Computed values

V4C2PS (P-6m2) | DFT (LDA) (remark: doubtful: it includes the strain energy of another functional's geometry) | formation enthalpy -0.88 eV/atom
Hf3C2N (P-3m1) | RPA@r2SCAN (remark: doubtful: it includes the strain energy of another functional's geometry) | formation enthalpy -1.37 eV/atom
TiAuAl2 (P4/mmm) | r2SCAN+rVV10 (remark: doubtful: it includes the strain energy of another functional's geometry) | formation enthalpy -0.55 eV/atom
AlB2-type TaB2 (P6/mmm) | RPA@r2SCAN (remark: doubtful: it includes the strain energy of another functional's geometry) | formation enthalpy -0.67 eV/atom [lab value: formation enthalpy -209.2 kJ/mol (hexagonal, 298 K)]
KBiTe2 (R-3m) | DFT (r2SCAN) | formation enthalpy -0.73 eV/atom
K2SrLa3Ca6 (I4mm) | SOGGA | formation enthalpy 0.16 eV/atom
Ca2ScSe3 (Immm) | r2SCAN+SOC | formation enthalpy -2.10 eV/atom
Rb2GeAs2 (Ibam) | DFT (PBEsol) | formation enthalpy -0.39 eV/atom
Ba2GeO4 (Ama2) | DFT (LDA) (remark: doubtful: it includes the strain energy of another functional's geometry) | formation enthalpy -2.75 eV/atom
LaTeF (P4/nmm) | DFT (r2SCAN) | formation enthalpy -3.04 eV/atom
Sr2PtSe (R-3m) | DFT (r2SCAN) (remark: doubtful: two programs disagree under PBEsol) | formation enthalpy -1.51 eV/atom
Ba2RuAlO6 (Fm-3m) | rev-vdW-DF2 (remark: not the ground state; doubtful: it includes the strain energy of another functional's geometry) | formation enthalpy -2.52 eV/atom